Calculations on neutral Sc on the In site (Sc(In)) in ordered Sc0.5In0.5N (space group C2/m) (32-atom cell) with hybrid DFT (HSE06) yield a theoretical widest gap near the Fermi level of 2.597 eV and a theoretical gap between filled and empty levels of 2.597 eV. With DFT (PBE), we obtain for neutral O in an interstitial position (O(i)) in rock-salt HfN (space group Fm-3m) (32-atom cell) a density of states within about 0.4 eV of the Fermi level of 0.301 states/eV per atom. Calculations on the (001) surface of Zr (space group Fm-3m) (4.5 Å film) with MACE-MPA-0 (machine-learned potential) yield a surface energy of 1.26 J/m2. In the lab, Zr (α (hcp), P63/mmc) shows a mean surface energy of 1.9 J/m². Calculations on a neutral B-site vacancy (V(B)) (next to 6 B) in rhombohedral B4C (space group R-3m) (60-atom cell, C-rich) with SevenNet-l3i5 (machine-learned potential) yield a defect formation energy of 2.90 eV. With hybrid DFT (HSE06), we obtain for a two-dimensional structure of ordered Sn0.5Ge0.5Sb2Te2Se2 an ionization energy of 5.08 eV. Calculations on ordered Na0.5Li0.5Ta0.5Nb0.5O3 (space group R3) with WC (remark: doubtful: it includes the strain energy of another functional's geometry) yield an energy of mixing from Li2TaNbO6 and Na2TaNbO6 in the R3 structure of 18.11 meV/atom. Calculations on Ba-site Cs (Cs(Ba)) in rhombohedral BaTiO3 (under -1.6% of biaxial strain in the (0001) plane, 1 in 7) with DFT (PBE) yield a lattice constant a of 5.647 Å, a lattice constant c of 7.178 Å, a mean distance from the doped site to its 12 nearest neighbours of 2.929 Å and a change in volume per atom of 0.638 %. Calculations on SnCa2ZnHf4O12 (space group Immm) with DFT (PBEsol) yield a volume of 12.5 Å³/atom. With SCAN, we obtain for Hg3Bi2S2Cl8 (space group C2/m) a mean electron mass of 1.47 m_e. Calculations on ordered In0.25Ga0.25Al0.5P (space group R3m) with DFT (PBE) yield a bulk modulus of 74 GPa. Calculations on InGa2PAs2(100) (space group Imm2) (8.1 Å film) with DFT (PBEsol) yield a surface energy of 0.65 J/m2. Calculations on a (110) film of CoGa (about 12 Å thick) with DFT (PBE) yield a work function of 4.82 eV.